Computed values

PET-OMat, harmonic (on a structure that the potential relaxed and DFT didn't) predicts that orthorhombic ScOsH3 (space group No. 63) (element: H) has a lowest Γ-point optical phonon frequency from a machine-learned potential (negative if imaginary) of 115 1/cm, a maximum phonon frequency at Γ from a machine-learned interatomic potential (no NAC) of 1800 1/cm, a lowest vibrational wavenumber among modes that double the unit cell (machine-learned force field, negative when imaginary) of 58 1/cm, a frequency of the most unstable phonon mode with a machine-learned interatomic potential (negative, or 0 if all modes are stable) of 0 1/cm, a highest phonon frequency from a machine-learned interatomic potential of 1849 1/cm and an average vibrational frequency calculated with a machine-learned force field of 692 1/cm.
PET-MAD, harmonic (on a structure that the potential relaxed and DFT didn't) gives trigonal Tl2BaTe2 (space group No. 164) (element: Ba) a lowest Γ-point optical phonon frequency from a machine-learned potential (negative if imaginary) of 32 1/cm, a maximum phonon frequency at Γ from a machine-learned interatomic potential (no NAC) of 115 1/cm, a lowest vibrational wavenumber among modes that double the unit cell (machine-learned force field, negative when imaginary) of 12 1/cm, a frequency of the most unstable phonon mode with a machine-learned interatomic potential (negative, or 0 if all modes are stable) of 0 1/cm, a highest phonon frequency from a machine-learned interatomic potential of 138 1/cm and an average vibrational frequency calculated with a machine-learned force field of 66 1/cm.
a learned potential, harmonic, on a structure that the potential relaxed and DFT didn't gives tetragonal LiZr2MoIn2 (space group No. 123) a lowest Γ-point optical phonon frequency from a machine-learned potential (negative if imaginary) of 61 1/cm, a maximum phonon frequency at Γ from a machine-learned interatomic potential (no NAC) of 333 1/cm, a lowest vibrational wavenumber among modes that double the unit cell (machine-learned force field, negative when imaginary) of 37 1/cm, a frequency of the most unstable phonon mode with a machine-learned interatomic potential (negative, or 0 if all modes are stable) of 0 1/cm, a highest phonon frequency from a machine-learned interatomic potential of 337 1/cm and an average vibrational frequency calculated with a machine-learned force field of 163 1/cm.
a learned potential, harmonic, on a structure that the potential relaxed and DFT didn't gives KSrTaO4 (space group I4mm) a lowest Γ-point optical phonon frequency from a machine-learned potential (negative if imaginary) of 85 1/cm, a maximum phonon frequency at Γ from a machine-learned interatomic potential (no NAC) of 710 1/cm, a lowest vibrational wavenumber among modes that double the unit cell (machine-learned force field, negative when imaginary) of 39 1/cm, a frequency of the most unstable phonon mode with a machine-learned interatomic potential (negative, or 0 if all modes are stable) of 0 1/cm, a highest phonon frequency from a machine-learned interatomic potential of 928 1/cm and an average vibrational frequency calculated with a machine-learned force field of 297 1/cm.
PET-MAD, harmonic (on a structure that the potential relaxed and DFT didn't) predicts that YBiCu2S4 (space group P3m1) has a lowest Γ-point optical phonon frequency from a machine-learned potential (negative if imaginary) of 27 1/cm, a maximum phonon frequency at Γ from a machine-learned interatomic potential (no NAC) of 338 1/cm, a lowest vibrational wavenumber among modes that double the unit cell (machine-learned force field, negative when imaginary) of 17 1/cm, a frequency of the most unstable phonon mode with a machine-learned interatomic potential (negative, or 0 if all modes are stable) of 0 1/cm, a highest phonon frequency from a machine-learned interatomic potential of 342 1/cm and an average vibrational frequency calculated with a machine-learned force field of 164 1/cm.
a learned potential, harmonic, on a structure that the potential relaxed and DFT didn't predicts that tetragonal Sn3P4O12F6 (space group No. 87) has a lowest Γ-point optical phonon frequency from a machine-learned potential (negative if imaginary) of -42 1/cm, a maximum phonon frequency at Γ from a machine-learned interatomic potential (no NAC) of 1233 1/cm, a lowest vibrational wavenumber among modes that double the unit cell (machine-learned force field, negative when imaginary) of -35 1/cm, a frequency of the most unstable phonon mode with a machine-learned interatomic potential (negative, or 0 if all modes are stable) of -42 1/cm and a highest phonon frequency from a machine-learned interatomic potential of 1264 1/cm.
a learned potential, harmonic, on a structure that the potential relaxed and DFT didn't gives LiPdH2 (space group P4/mmm) a lowest Γ-point optical phonon frequency from a machine-learned potential (negative if imaginary) of 201 1/cm, a maximum phonon frequency at Γ from a machine-learned interatomic potential (no NAC) of 1193 1/cm, a lowest vibrational wavenumber among modes that double the unit cell (machine-learned force field, negative when imaginary) of -496 1/cm, a frequency of the most unstable phonon mode with a machine-learned interatomic potential (negative, or 0 if all modes are stable) of -496 1/cm and a highest phonon frequency from a machine-learned interatomic potential of 1193 1/cm.
a learned potential, harmonic, on a structure that the potential relaxed and DFT didn't predicts that trigonal palladium hydride (space group No. 156) (element: H) has a lowest Γ-point optical phonon frequency from a machine-learned potential (negative if imaginary) of 60 1/cm, a maximum phonon frequency at Γ from a machine-learned interatomic potential (no NAC) of 1226 1/cm, a lowest vibrational wavenumber among modes that double the unit cell (machine-learned force field, negative when imaginary) of 35 1/cm, a frequency of the most unstable phonon mode with a machine-learned interatomic potential (negative, or 0 if all modes are stable) of 0 1/cm, a highest phonon frequency from a machine-learned interatomic potential of 1226 1/cm and an average vibrational frequency calculated with a machine-learned force field of 430 1/cm.
PET-OMAD, harmonic (on a structure that the potential relaxed and DFT didn't) gives cubic LiZn2Al (space group No. 225) a lowest Γ-point optical phonon frequency from a machine-learned potential (negative if imaginary) of 117 1/cm, a maximum phonon frequency at Γ from a machine-learned interatomic potential (no NAC) of 339 1/cm, a lowest vibrational wavenumber among modes that double the unit cell (machine-learned force field, negative when imaginary) of -41 1/cm, a frequency of the most unstable phonon mode with a machine-learned interatomic potential (negative, or 0 if all modes are stable) of -41 1/cm and a highest phonon frequency from a machine-learned interatomic potential of 352 1/cm.
a learned potential, harmonic, on a structure that the potential relaxed and DFT didn't gives monoclinic TeSeO4 (space group No. 4) a lowest Γ-point optical phonon frequency from a machine-learned potential (negative if imaginary) of 42 1/cm, a maximum phonon frequency at Γ from a machine-learned interatomic potential (no NAC) of 951 1/cm, a lowest vibrational wavenumber among modes that double the unit cell (machine-learned force field, negative when imaginary) of 19 1/cm, a frequency of the most unstable phonon mode with a machine-learned interatomic potential (negative, or 0 if all modes are stable) of 0 1/cm, a highest phonon frequency from a machine-learned interatomic potential of 979 1/cm and an average vibrational frequency calculated with a machine-learned force field of 350 1/cm.
a learned potential, harmonic, on a structure that the potential relaxed and DFT didn't gives trigonal KNaAl2B2O7 (space group No. 150) a lowest Γ-point optical phonon frequency from a machine-learned potential (negative if imaginary) of -52 1/cm, a maximum phonon frequency at Γ from a machine-learned interatomic potential (no NAC) of 1413 1/cm, a lowest vibrational wavenumber among modes that double the unit cell (machine-learned force field, negative when imaginary) of -77 1/cm, a frequency of the most unstable phonon mode with a machine-learned interatomic potential (negative, or 0 if all modes are stable) of -77 1/cm and a highest phonon frequency from a machine-learned interatomic potential of 1426 1/cm.
a learned potential, harmonic, on a structure that the potential relaxed and DFT didn't predicts that cubic K16ZrPb12O4 (space group No. 218) (element: K) has a lowest Γ-point optical phonon frequency from a machine-learned potential (negative if imaginary) of 17 1/cm, a maximum phonon frequency at Γ from a machine-learned interatomic potential (no NAC) of 673 1/cm, a lowest vibrational wavenumber among modes that double the unit cell (machine-learned force field, negative when imaginary) of -6 1/cm and a highest phonon frequency from a machine-learned interatomic potential of 673 1/cm.